{"formula": "(101) surface of α-cristobalite SiO2 with 4.9 Q³ silanols/nm²", "case": "band of the O-H stretch of weakly hydrogen-bonded OH bonded to Si (one mode per cell) at the reacting site before the step O-SiMe3* + ZnEt2 → O-ZnEt* + SiMe3Et (earlier: SiMe3(NMe2) binds at O-H and loses NMe2 as HNMe2), simulation cell of 1.6 nm²", "xc": "PBEsol", "remark": "not checked against measurements", "IIR per cell (E ⊥ surface) [km/mol]": 0.6}